Simulation summary

The (001) surface of IrCoSi2 (P21) (13.9 Å film) was studied in r2SCAN+rVV10, where its work function equals 4.71 eV. Within SevenNet-l3i5 (machine-learned potential), a neutral Se self-interstitial in ZrSeTe (P3m1) (27-atom cell, μi = μi(pure element)) (remark: doubtful: it includes the strain energy of another functional's geometry) is found to have a defect formation energy of 1.50 eV. Within optB88-vdW, HfSnS2Se2 (Pm) (remark: doubtful: it includes the strain energy of another functional's geometry) is found to have an energy of formation of -0.93 eV/atom. half-Heusler LuNiSb (F-43m) was studied in DFT (PBE), where its calculated widest gap near the Fermi level equals 0.208 eV and its calculated gap between filled and empty levels equals 0.208 eV.